Computed values

## NiSi in Pnma, free-standing 1.28 nm thick (100) film, 20 atomic layers, both faces Si-terminated and cut 0.87 Å above the next Ni layer, with 5.4 O atoms/nm² adsorbed in an ordered layer on the top face, 300 K, current along [010]
PBEsol on rescaled r²SCAN geometries results
remark: not checked against measurements
Sharvin conductance per width GSh/W at a Fermi-level offset of -0.2 eV: 9.26 G₀/nm
Sharvin conductance per width GSh/W at a Fermi-level offset of -0.1 eV: 9.05 G₀/nm
Sharvin conductance per width GSh/W at a Fermi-level offset of +0.1 eV: 7.93 G₀/nm
Sharvin conductance per width GSh/W at a Fermi-level offset of +0.2 eV: 8.65 G₀/nm

## PdSi (palladium monosilicide) in #62, freestanding 1.68-nm-thick (100)-oriented thin film, slab of 24 atomic planes cleaved to leave Si 0.97 Å above the underlying Pd plane on each face, conduction along [001] at 300 K
DFT-r2SCAN results
remark: not checked against measurements
ballistic conductance normalised to width: 7.76 G₀/nm
ballistic Landauer conductance per cross-sectional area G/A: 0.359 ×10¹⁵ S/m²
conductance per unit cross section relative to bulk in the ballistic limit: 0.785
bulk-normalized conductivity (CRTA, same τ as bulk): 0.474

## TiN (titanium mononitride) in #225, freestanding 1.06-nm-thick (100)-oriented thin film, thickness: 5 atomic layers, top-side adsorbate: ordered Cl at 5.6 atoms/nm², temperature: 300 K, transport direction: [001]
RPBE on rescaled r²SCAN geometries results
remark: not checked against measurements
Sharvin conductance per width GSh/W at a Fermi-level offset of -0.2 eV: 12.0 G₀/nm
Sharvin conductance per width GSh/W at a Fermi-level offset of -0.1 eV: 12.4 G₀/nm
Sharvin conductance per width GSh/W at a Fermi-level offset of +0.1 eV: 14.2 G₀/nm
Sharvin conductance per width GSh/W at a Fermi-level offset of +0.2 eV: 14.7 G₀/nm

## W (tungsten) in #229, freestanding 1.12-nm-thick (110)-oriented thin film, thickness: 5 atomic layers, top-side adsorbate: ordered N at 7 atoms/nm², temperature: 300 K, transport direction: [11̄1̄]
PBEsol + non-self-consistent spin-orbit coupling on rescaled r²SCAN geometries results
remark: not checked against measurements
ballistic conductance normalised to width: 11.5 G₀/nm
ballistic Landauer conductance per cross-sectional area G/A: 0.800 ×10¹⁵ S/m²
conductance per unit cross section relative to bulk in the ballistic limit: 0.920
bulk-normalized conductivity (CRTA, same τ as bulk): 0.614
fraction of the adsorbate-free film's ballistic conductance along the same lattice direction: 0.713

## MoP (molybdenum phosphide) in #187, freestanding 1.13-nm-thick (112̄0)-oriented thin film, thickness: 7 atomic layers, top-side adsorbate: ordered O at 5.6 atoms/nm², temperature: 300 K, transport direction: [0001]
PBEsol + non-self-consistent spin-orbit coupling on rescaled r²SCAN geometries results
remark: not checked against measurements; functionals differ widely on its moments; run without spin, though it may be magnetic
ballistic conductance normalised to width: 6.33 G₀/nm
ballistic Landauer conductance per cross-sectional area G/A: 0.436 ×10¹⁵ S/m²
conductance per unit cross section relative to bulk in the ballistic limit: 0.576
bulk-normalized conductivity (CRTA, same τ as bulk): 0.300
fraction of the adsorbate-free film's ballistic conductance along the same lattice direction: 1.01

## NbSi2 in P6222, free-standing 1.32 nm thick (0001) film, 6 atomic layers, 300 K, current along [10-10]
PBEsol + non-self-consistent spin-orbit coupling on rescaled r²SCAN geometries results
remark: not checked against measurements
ballistic conductance normalised to width: 7.25 G₀/nm
ballistic Landauer conductance per cross-sectional area G/A: 0.428 ×10¹⁵ S/m²
conductance per unit cross section relative to bulk in the ballistic limit: 1.23
bulk-normalized conductivity (CRTA, same τ as bulk): 0.849

## Ni (nickel) in #225, freestanding 1.1-nm-thick (110)-oriented thin film, 9-monolayer film, J ∥ [11̄0], 300 K
DFT-PBEsol results
remark: not checked against measurements
ballistic conductance normalised to width: 22.7 G₀/nm
ballistic Landauer conductance per cross-sectional area G/A: 1.60 ×10¹⁵ S/m²
conductance per unit cross section relative to bulk in the ballistic limit: 0.840
bulk-normalized conductivity (CRTA, same τ as bulk): 0.799
relative contribution of the majority spin channel to the total ballistic conductance: 35 %

## Re (rhenium) in #194, freestanding 0.63-nm-thick (101̄1)-oriented thin film, 6-atomic-layer slab, Re termination on both sides, each cut 0.35 Å above the adjacent layer, 300 K, current ∥ [12̄10]
DFT-r2SCAN results
remark: not checked against measurements
ballistic conductance normalised to width: 11.5 G₀/nm
ballistic Landauer conductance per cross-sectional area G/A: 1.42 ×10¹⁵ S/m²
conductance per unit cross section relative to bulk in the ballistic limit: 1.27
bulk-normalized conductivity (CRTA, same τ as bulk): 1.04

## NbP in I41md, free-standing 0.67 nm thick (100) film, 4 atomic layers, with 2.6 F atoms/nm² adsorbed in an ordered layer on the top face, 300 K, current along [001]
DFT-r2SCAN results
remark: not checked against measurements
Sharvin conductance per width GSh/W at a Fermi-level offset of -0.2 eV: 1.25 G₀/nm
Sharvin conductance per width GSh/W at a Fermi-level offset of -0.1 eV: 1.89 G₀/nm
Sharvin conductance per width GSh/W at a Fermi-level offset of +0.1 eV: 1.98 G₀/nm
Sharvin conductance per width GSh/W at a Fermi-level offset of +0.2 eV: 1.50 G₀/nm

## Mo (molybdenum) in #229, freestanding 1.18-nm-thick (111)-oriented thin film, thickness: 13 atomic layers, top-side adsorbate: ordered H at 5.8 atoms/nm², temperature: 300 K, transport direction: [101̄]
PBEsol on rescaled r²SCAN geometries results
remark: not checked against measurements
Sharvin conductance per width GSh/W at a Fermi-level offset of -0.2 eV: 7.31 G₀/nm
Sharvin conductance per width GSh/W at a Fermi-level offset of -0.1 eV: 7.23 G₀/nm
Sharvin conductance per width GSh/W at a Fermi-level offset of +0.1 eV: 7.19 G₀/nm
Sharvin conductance per width GSh/W at a Fermi-level offset of +0.2 eV: 6.50 G₀/nm

## WSi₂ (tungsten disilicide) in #139, freestanding 4.09-nm-thick (110)-oriented thin film, 18-monolayer film, J ∥ [11̄1̄], 300 K
PBEsol on rescaled r²SCAN geometries results
remark: not checked against measurements
Sharvin conductance per width GSh/W at a Fermi-level offset of -0.2 eV: 13.8 G₀/nm
Sharvin conductance per width GSh/W at a Fermi-level offset of -0.1 eV: 12.3 G₀/nm
Sharvin conductance per width GSh/W at a Fermi-level offset of +0.1 eV: 13.0 G₀/nm
Sharvin conductance per width GSh/W at a Fermi-level offset of +0.2 eV: 12.2 G₀/nm

## Ni₂Si (dinickel silicide) in #62, freestanding 1.75-nm-thick (001)-oriented thin film, slab of 30 atomic planes cleaved to leave Ni 0.64 Å above the underlying Si plane on each face, conduction along [100] at 300 K
RPBE on rescaled r²SCAN geometries results
remark: not checked against measurements
Sharvin conductance per width GSh/W at a Fermi-level offset of -0.2 eV: 9.02 G₀/nm
Sharvin conductance per width GSh/W at a Fermi-level offset of -0.1 eV: 10.2 G₀/nm
Sharvin conductance per width GSh/W at a Fermi-level offset of +0.1 eV: 10.9 G₀/nm
Sharvin conductance per width GSh/W at a Fermi-level offset of +0.2 eV: 12.0 G₀/nm

## Al3Ir in P63/mmc, free-standing 1.49 nm thick (11-20) film, 7 atomic layers, 300 K, current along [1-100]
PBEsol on rescaled r²SCAN geometries results
remark: not checked against measurements
Sharvin conductance per width GSh/W at a Fermi-level offset of -0.2 eV: 6.20 G₀/nm
Sharvin conductance per width GSh/W at a Fermi-level offset of -0.1 eV: 6.53 G₀/nm
Sharvin conductance per width GSh/W at a Fermi-level offset of +0.1 eV: 6.73 G₀/nm
Sharvin conductance per width GSh/W at a Fermi-level offset of +0.2 eV: 6.25 G₀/nm

## TaN (tantalum mononitride) in #225, freestanding 0.38-nm-thick (111)-oriented thin film, 3-atomic-layer slab, Ta termination on both surfaces, 300 K, current ∥ [101̄]
RPBE on rescaled r²SCAN geometries results
remark: not checked against measurements
Sharvin conductance per width GSh/W at a Fermi-level offset of -0.2 eV: 4.85 G₀/nm
Sharvin conductance per width GSh/W at a Fermi-level offset of -0.1 eV: 5.11 G₀/nm
Sharvin conductance per width GSh/W at a Fermi-level offset of +0.1 eV: 5.62 G₀/nm
Sharvin conductance per width GSh/W at a Fermi-level offset of +0.2 eV: 5.85 G₀/nm

## Cu (copper) in #225, freestanding 1.07-nm-thick (100)-oriented thin film, thickness: 6 atomic layers, top-side adsorbate: ordered Cl at 7.8 atoms/nm², temperature: 300 K, transport direction: [011]
PBEsol on rescaled r²SCAN geometries results
remark: not checked against measurements
Sharvin conductance per width GSh/W at a Fermi-level offset of -0.2 eV: 11.9 G₀/nm
Sharvin conductance per width GSh/W at a Fermi-level offset of -0.1 eV: 10.9 G₀/nm
Sharvin conductance per width GSh/W at a Fermi-level offset of +0.1 eV: 10.3 G₀/nm
Sharvin conductance per width GSh/W at a Fermi-level offset of +0.2 eV: 12.6 G₀/nm

## Ag (elemental silver) in #225, freestanding 1.19-nm-thick (111)-oriented thin film, thickness: 5 atomic layers, top-side adsorbate: ordered Cl at 6.9 atoms/nm², temperature: 300 K, transport direction: [12̄1]
DFT-r2SCAN results
remark: not checked against measurements; the adsorbed atoms are so close that they probably repel and overlap
ballistic conductance normalised to width: 11.3 G₀/nm
ballistic Landauer conductance per cross-sectional area G/A: 0.737 ×10¹⁵ S/m²
conductance per unit cross section relative to bulk in the ballistic limit: 0.849
bulk-normalized conductivity (CRTA, same τ as bulk): 0.616
fraction of the adsorbate-free film's ballistic conductance along the same lattice direction: 0.840

## Ta₂Si (ditantalum silicide) in #140, freestanding 1.03-nm-thick (100)-oriented thin film, 10-atomic-layer slab, Si termination on both surfaces, 300 K, current ∥ [010]
PBEsol + non-self-consistent spin-orbit coupling on rescaled r²SCAN geometries results
remark: not checked against measurements
Sharvin conductance per width GSh/W at a Fermi-level offset of -0.2 eV: 4.05 G₀/nm
Sharvin conductance per width GSh/W at a Fermi-level offset of -0.1 eV: 3.72 G₀/nm
Sharvin conductance per width GSh/W at a Fermi-level offset of +0.1 eV: 3.42 G₀/nm
Sharvin conductance per width GSh/W at a Fermi-level offset of +0.2 eV: 4.05 G₀/nm

## Co (cobalt) in #194, freestanding 2.38-nm-thick (0001)-oriented thin film, 12-monolayer film, J ∥ [112̄0], 300 K
r²SCAN on rescaled PBEsol geometries results
remark: not checked against measurements
ballistic conductance normalised to width: 31.6 G₀/nm
ballistic Landauer conductance per cross-sectional area G/A: 1.02 ×10¹⁵ S/m²
conductance per unit cross section relative to bulk in the ballistic limit: 0.962
bulk-normalized conductivity (CRTA, same τ as bulk): 1.02
relative contribution of the majority spin channel to the total ballistic conductance: 55 %

## OsSi (osmium monosilicide) in #221, freestanding 0.62-nm-thick (110)-oriented thin film, 3-monolayer film, J ∥ [11̄0], 300 K
PBEsol + non-self-consistent spin-orbit coupling on rescaled r²SCAN geometries results
remark: not checked against measurements
ballistic conductance normalised to width: 5.49 G₀/nm
ballistic Landauer conductance per cross-sectional area G/A: 0.682 ×10¹⁵ S/m²
conductance per unit cross section relative to bulk in the ballistic limit: 1.99
bulk-normalized conductivity (CRTA, same τ as bulk): 1.28

## NbAs (niobium arsenide) in #109, freestanding 1.13-nm-thick (112)-oriented thin film, thickness: 10 atomic layers, non-equivalent faces, top termination: Nb, top-side adsorbate: H (ordered, 3.2 atoms/nm²), T = 300 K, J ∥ [11̄0]
RPBE on rescaled r²SCAN geometries results
remark: not checked against measurements; functionals differ widely on its moments; a lower magnetic state may have been missed
Sharvin conductance per width GSh/W at a Fermi-level offset of -0.2 eV: 1.76 G₀/nm
Sharvin conductance per width GSh/W at a Fermi-level offset of -0.1 eV: 2.04 G₀/nm
Sharvin conductance per width GSh/W at a Fermi-level offset of +0.1 eV: 2.13 G₀/nm
Sharvin conductance per width GSh/W at a Fermi-level offset of +0.2 eV: 2.81 G₀/nm

## Nb (niobium metal) in #229, freestanding 1.17-nm-thick (110)-oriented thin film, thickness: 5 atomic layers, top-side adsorbate: ordered N at 6.4 atoms/nm², temperature: 300 K, transport direction: [11̄1̄]
DFT-r2SCAN results
remark: not checked against measurements; magnetic here, unlike the bulk, perhaps spuriously; functionals differ widely on its moments
Sharvin conductance per width GSh/W at a Fermi-level offset of -0.2 eV: 16.0 G₀/nm
Sharvin conductance per width GSh/W at a Fermi-level offset of -0.1 eV: 15.1 G₀/nm
Sharvin conductance per width GSh/W at a Fermi-level offset of +0.1 eV: 14.1 G₀/nm
Sharvin conductance per width GSh/W at a Fermi-level offset of +0.2 eV: 14.7 G₀/nm

## Al₃Pt₂ in #164, freestanding 0.85-nm-thick (011̄2)-oriented thin film, 12-monolayer film, J ∥ [21̄1̄0], 300 K
PBEsol + non-self-consistent spin-orbit coupling on rescaled r²SCAN geometries results
remark: not checked against measurements
ballistic conductance normalised to width: 5.53 G₀/nm
ballistic Landauer conductance per cross-sectional area G/A: 0.507 ×10¹⁵ S/m²
conductance per unit cross section relative to bulk in the ballistic limit: 1.06
bulk-normalized conductivity (CRTA, same τ as bulk): 0.665

## AuAl₂ (purple gold) in #225, freestanding 0.85-nm-thick (110)-oriented thin film, 4-monolayer film, J ∥ [001], 300 K
PBEsol on rescaled r²SCAN geometries results
remark: not checked against measurements
Sharvin conductance per width GSh/W at a Fermi-level offset of -0.2 eV: 8.49 G₀/nm
Sharvin conductance per width GSh/W at a Fermi-level offset of -0.1 eV: 8.05 G₀/nm
Sharvin conductance per width GSh/W at a Fermi-level offset of +0.1 eV: 8.21 G₀/nm
Sharvin conductance per width GSh/W at a Fermi-level offset of +0.2 eV: 7.71 G₀/nm

## Al₃Ni₂ in #164, freestanding 1.4-nm-thick (112̄0)-oriented thin film, 7-monolayer film, J ∥ [0001], 300 K
PBEsol on rescaled r²SCAN geometries results
remark: not checked against measurements
Sharvin conductance per width GSh/W at a Fermi-level offset of -0.2 eV: 10.7 G₀/nm
Sharvin conductance per width GSh/W at a Fermi-level offset of -0.1 eV: 10.3 G₀/nm
Sharvin conductance per width GSh/W at a Fermi-level offset of +0.1 eV: 9.76 G₀/nm
Sharvin conductance per width GSh/W at a Fermi-level offset of +0.2 eV: 9.76 G₀/nm

## TiSi2 in Cmcm, free-standing 4.28 nm thick (010) film, 31 atomic layers, both faces Si-terminated and cut 1.99 Å above the next Ti layer, 300 K, current along [100]
PBEsol on rescaled r²SCAN geometries results
remark: not checked against measurements
ballistic conductance normalised to width: 21.1 G₀/nm
ballistic Landauer conductance per cross-sectional area G/A: 0.384 ×10¹⁵ S/m²
conductance per unit cross section relative to bulk in the ballistic limit: 1.02
bulk-normalized conductivity (CRTA, same τ as bulk): 0.931

## HfSi2 in Cmcm, free-standing 1.7 nm thick (010) film, 11 atomic layers, both faces Si-terminated and cut 2.10 Å above the next Hf layer, 300 K, current along [001]
PBEsol + non-self-consistent spin-orbit coupling on rescaled r²SCAN geometries results
remark: not checked against measurements
Sharvin conductance per width GSh/W at a Fermi-level offset of -0.2 eV: 12.9 G₀/nm
Sharvin conductance per width GSh/W at a Fermi-level offset of -0.1 eV: 12.3 G₀/nm
Sharvin conductance per width GSh/W at a Fermi-level offset of +0.1 eV: 9.87 G₀/nm
Sharvin conductance per width GSh/W at a Fermi-level offset of +0.2 eV: 9.75 G₀/nm

## Pt (platinum) in #225, freestanding 1.13-nm-thick (111)-oriented thin film, thickness: 5 atomic layers, top-side adsorbate: ordered H at 7.5 atoms/nm², temperature: 300 K, transport direction: [101̄]
PBEsol + non-self-consistent spin-orbit coupling results
remark: not checked against measurements
ballistic conductance normalised to width: 19.6 G₀/nm
ballistic Landauer conductance per cross-sectional area G/A: 1.34 ×10¹⁵ S/m²
conductance per unit cross section relative to bulk in the ballistic limit: 0.760
bulk-normalized conductivity (CRTA, same τ as bulk): 0.541
fraction of the adsorbate-free film's ballistic conductance along the same lattice direction: 0.855

## Ru in P63/mmc, free-standing 2.99 nm thick (0001) film, 14 atomic layers, with 7.9 H atoms/nm² adsorbed in an ordered layer on the top face, 300 K, current along [1-100]
PBEsol on rescaled r²SCAN geometries results
remark: not checked against measurements
Sharvin conductance per width GSh/W at a Fermi-level offset of -0.2 eV: 51.5 G₀/nm
Sharvin conductance per width GSh/W at a Fermi-level offset of -0.1 eV: 52.8 G₀/nm
Sharvin conductance per width GSh/W at a Fermi-level offset of +0.1 eV: 55.1 G₀/nm
Sharvin conductance per width GSh/W at a Fermi-level offset of +0.2 eV: 55.4 G₀/nm

## OsAl in Pm-3m, free-standing 0.45 nm thick (100) film, 3 atomic layers, both faces Al-terminated, 300 K, current along [011]
PBEsol on rescaled r²SCAN geometries results
remark: not checked against measurements; the relaxation wasn't fully converged
ballistic conductance normalised to width: 3.23 G₀/nm
ballistic Landauer conductance per cross-sectional area G/A: 0.557 ×10¹⁵ S/m²
conductance per unit cross section relative to bulk in the ballistic limit: 0.407
bulk-normalized conductivity (CRTA, same τ as bulk): 0.308
relative contribution of the majority spin channel to the total ballistic conductance: 72 %

## Pd2Al3 in P-3m1, free-standing 1.03 nm thick (0001) film, 10 atomic layers, both faces Al-terminated and cut 1.02 Å above the next Pd layer, 300 K, current along [1-100]
RPBE on rescaled r²SCAN geometries results
remark: not checked against measurements
ballistic conductance normalised to width: 7.07 G₀/nm
ballistic Landauer conductance per cross-sectional area G/A: 0.524 ×10¹⁵ S/m²
conductance per unit cross section relative to bulk in the ballistic limit: 0.936
bulk-normalized conductivity (CRTA, same τ as bulk): 0.990